1. AgCdCuS<sub>4</sub>Sn [I-4]: GGA-PBEsol formation energy -0.40 eV per atom
2. AlBGa<sub>4</sub>P<sub>6</sub> [P3m1]: WC (remark: doubtful: it includes the strain energy of another functional's geometry) formation energy -0.29 eV per atom
3. AgAu<sub>3</sub>Cu<sub>2</sub> [P4/mmm]: HSE formation energy -0.08 eV per atom
4. BaI<sub>6</sub>KRbSr [R3]: PET-OMAD-S+D3(BJ) (machine-learned potential) formation energy -1.92 eV per atom
5. palladium monosilicide [P2<sub>1</sub>3]: GGA-PBEsol formation energy -0.46 eV per atom; vs observed: PdSi (Pnma): formation enthalpy -57.7 kJ/mol (298 K)
6. ZrVInC [P-3m1]: r²SCAN formation energy -0.60 eV per atom
7. GeSe<sub>5</sub>Sn<sub>4</sub> [I4]: SevenNet-l3i5 (machine-learned potential) formation energy -0.39 eV per atom
8. IrMg<sub>2</sub>Ni [Fm-3m]: GGA-PBEsol formation energy -0.20 eV per atom
9. CdMgSSe [Cm]: optB88-vdW (remark: doubtful: it includes the strain energy of another functional's geometry) formation energy -1.08 eV per atom
10. NbRhZr<sub>2</sub> [P4/mmm]: LDA+SOC (remark: doubtful: it includes the strain energy of another functional's geometry) formation energy -0.38 eV per atom
11. ZnHg4STe4 [Imm2]: r²SCAN formation energy -0.27 eV per atom
12. silicon phosphide [R3m]: LDA formation energy -0.14 eV per atom; vs observed: SiP (Cmc21): formation enthalpy -62 kJ/mol (298 K, relative to white phosphorus)